DFT results

r²SCAN+rVV10 run on NiAs-type TiSe (P63/mmc), Cu substituting for Ti, 1 in 18 finished: electronic DOS in a window of about ±0.4 eV centered on the Fermi energy = 0.712 states/eV per atom
HISS run on FeSi (Pm-3m), Ag substituting for Fe, 6.25% Ag (remark: doubtful) finished: electronic DOS in a window of about ±0.4 eV centered on the Fermi energy = 0.157 states/eV per atom
DFT (r2SCAN) run on ScNi2Ga (Fm-3m), Hf substituting for Sc, 1 in 8 finished: electronic DOS in a window of about ±0.4 eV centered on the Fermi energy = 0.625 states/eV per atom
DFT (PBEsol) run on Sr2Rh4AgSb3 (P-4m2), Au substituting for Rh (site 1 of 3), 1 in 16 finished: electronic DOS in a window of about ±0.4 eV centered on the Fermi energy = 0.646 states/eV per atom